Computed values

compound & space group & case & theory & quadrupole coupling eQVzz/h of ¹⁷O [MHz] & net spin on the atom (in its Voronoi cell) [electrons] \\
\hline
monoclinic HfO2 & P21/c & Sr on Hf's site next to W on Hf's site, charge -1, spin 1/2, about C1 symmetry, nucleus: O with 3 Hf at 2.08 to 2.37 Å, 1 W at 2.23 Å and 1 O at 2.33 Å, 2.23 Å from the atom with the most spin & r2SCAN on HSE06 geometries & -2.06 & 0.026 \\